Calculated properties

- hydroxylated (001) surface of anatase TiO2 with 4.7 terminal OH groups per nm², surface Ti atom (bonded to 5 O, and to N of the adsorbate; 1.5 Å below the adsorbate-free surface's top heavy atom) beside intact adsorbed SiMe2(NMe2)2, coverage 0.78 per nm²: HSE06 ΔSCF on r2SCAN+rVV10 geometries (remark: its lab check passed, but had no case like this; the real surface's full reconstruction is left out; its calibration, in a metal, may not carry over; at best metastable, as a reacted form is lower; less sure, as electrons probably drifted into a level that the hole pulls down; less sure for a transition metal in a compound) Ti 2p3/2 BE (vs. E_vac of the adsorbate-free surface, one-point calibration to experiment) 463.59 eV
- bare TiN(100), surface Ti atom (bonded to 5 N, and to I of the adsorbate; 0.1 Å below the adsorbate-free surface's top heavy atom) beside intact adsorbed HI, coverage 0.86 per nm²: PBEsol ΔSCF on r2SCAN+rVV10 geometries (remark: its lab check passed, but had no case like this; its calibration, in a metal, may not carry over; at best metastable, as a reacted form is lower) Ti 2p3/2 binding energy (referenced to the Fermi level, calibrated to one measured line) 454.80 eV
- Ti(0001) (clean surface), surface Ti atom (bonded to 9 Ti, and to N and C of the adsorbate; 0.3 Å above the adsorbate-free surface's top heavy atom) beside reacted SiMe3(NMe2) (split into C5H14NSi (on Ti) and H (on Ti)), coverage 0.84 per nm²: RPBE ΔSCF on r2SCAN+rVV10 geometries (remark: its lab check passed, but had no case like this; other products may be lower) Ti 2p3/2 binding energy (referenced to the Fermi level, calibrated to one measured line) 453.86 eV, binding energy offset of the titanium 2p3/2 photoemission peak from the substrate's own peak 0.13 eV
- bare TiSi2 (001) substrate (C54 phase), surface Ti atom (bonded to 8 Si, and to I and Ti of the adsorbate; level with the adsorbate-free surface's top heavy atom; one of 2 alike) beside intact adsorbed TiI4, coverage 0.64 per nm²: r2SCAN ΔSCF on r2SCAN+rVV10 geometries (remark: its lab check passed, but had no case like this; the thin slab distorts; the surface is metastable, as it has a lower form; partly dissociated, with a bond stretched by over 18%; its calibration, in a metal, may not carry over) Ti 2p3/2 binding energy (referenced to the Fermi level, calibrated to one measured line) 453.91 eV